First-principles data

1. ZnSe, using the ZnS cell parameters: GGA-PBEsol mean electronic relative permittivity 7.168 [expt.: unstrained ZnSe (zincblende, F-43m): electronic permittivity 6.2 (300 K)]